DFT results

Task: estimate the HSE06 + transition-state theory with a kT/h prefactor result for a near-interface Si dangling bond with two Si neighbours and one O neighbour in La:HfO2/SiO2/Si(001) (0.5 Å into the Si from interface 1, the upper (001) face of Si against SiO2, total charge 0, reaction: Si-H → bare Si + H in a nearby bond) (remark: one path at one site in one model; this method missed its lab check).
Answer: log10 of the ZPE-corrected forward rate constant in s⁻¹ at 125 °C -23.5, log10 of the ZPE-corrected forward rate constant in s⁻¹ at 400 °C -8.4, log10 of the backward rate constant in s⁻¹, including ZPE correction, at 125 °C 5.8 and log10 of the backward rate constant in s⁻¹, including ZPE correction, at 400 °C 8.9

Q: What does HSE06 ΔSCF on r2SCAN geometries give for a Ga atom (neighbours O at 1.82, 1.88, 1.90, 2.02 and 2.16 Å; nearest metal Zn at 2.91 Å) in amorphous mixed oxide of indium, gallium and zinc in the atomic proportions 5:1:6 (defect-free quenched configuration #6) (remark: not checked against measurements; a learned potential made the glass)?
A: The E_B(Ga 2p) − ⟨E_B(Ga 2p, defect-free film)⟩ is -0.01 eV.

Q: What does harmonic transition-state theory on rev-vdW-DF2 give for the reaction Si2H6* → 2 SiH3* on Si-terminated IrSi(011) (axes b < a < c) precovered with 5.1 F per nm² (lateral cell area: 1.57 nm²) (remark: this method missed its lab check on clean surfaces' barriers; only an estimate, as no saddle converged; further bonds break past the saddle)?
A: The log10 of the reverse rate coefficient in s⁻¹ per surface site at 300 °C, for unit coverages of the reacting species is -13.4.

Q: What does r2SCAN meta-GGA give for a Ca dopant on a Zr site neighboring a C dopant on an O site in monoclinic zirconium dioxide (charge +4, at a 3-fold site of O, C1 symmetry, local vibrational mode: the 4th highest of 4) (remark: may lie within the host's longitudinal optical band)?
A: The proportion of the vibrational mode's kinetic energy localised on the carbon of the defect is 0.68, the fractional contribution to the mode's kinetic energy from the larger contributor of 2 oxygen atoms 1.29 Å from the defect's carbon is 0.11, the proportion of the vibrational mode's kinetic energy carried by an O neighbour 1.29 Å away from the C of the defect (lesser share of 2 such neighbours) is 0.08 and the fraction of the mode's kinetic energy on one O atom 1.27 Å from the defect C atom is 0.07.

Task: estimate the HSE06 on r2SCAN geometries result for a Zn atom (bonded to 4 O; 3.11 Å from the defect) at an O vacancy holding one H (charge -1; as H on metal; the missing O was bonded to 3 In and 1 Zn; nearest metals In at 1.8 Å, In at 2.1 Å, Zn at 2.2 Å, In at 2.3 Å and Ga at 3.2 Å) in amorphous mixed oxide of indium, gallium and zinc in the atomic proportions 2:1:1 (remark: such values missed their lab check; a learned potential made the glass; it may ionize in a larger cell; metals trap two of the electrons, and in HSE06 such forms are almost never as stable as charge +1).
Answer: QCC C_Q for Zn-67 -13.8 MHz

Task: estimate the harmonic transition-state theory on RPBE//rev-vdW-DF2 result for the reaction TiI4* → TiI3* + I* on Al-terminated Al3Ti(110) precovered with 5.7 C2H5 per nm² (lateral cell area: 1.4 nm²) (remark: the saddle has no imaginary mode on a rigid slab; the program warned about an electronic state; the layer rearranges into a higher form than its reference, and a lower one may exist; may be too fast, as any rise to the separated fragments isn't counted; the reactant is unbound in this method, so this means little).
Answer: log10 k_fwd (s⁻¹) at 200 °C -8.4, log10 k_fwd (s⁻¹) at 300 °C -4.8 and log10 k_fwd (s⁻¹) at 400 °C -2.2

Task: estimate the HSE06 on r2SCAN geometries result for a Zn atom (bonded to 4 O; to 5 O without the defect; 3.69 Å from the defect) at an O vacancy with one H 3.0 Å away (charge -1; as H on metal; the missing O was bonded to 1 In and 3 Zn; the metals nearest to the vacant site are Zn at 1.4 Å, Zn at 1.5 Å, In at 2.1 Å, Zn at 2.5 Å and Zn at 3.2 Å) in amorphous ternary oxide containing indium and zinc in a mole ratio of 1 to 3 (remark: such values missed their lab check; a learned potential made the glass; it may ionize in a larger cell; metals trap two of the electrons, and in HSE06 such forms are almost never as stable as charge +1).
Answer: QCC C_Q for Zn-67 33.0 MHz

Q: What does PW6B95-D3(BJ)//ωB97X-D3(BJ) give for gas-phase HBr oxidative addition at the rhodium center of [Rh(acac)(CO)] affording [RhH(acac)Br(CO)] (acac: acetylacetonate) (remark: the same calculation in ωB97M-V missed its lab check on transition metals' reaction enthalpies)?
A: The enthalpy change of the reaction at 298 K is -134.0 kJ/mol.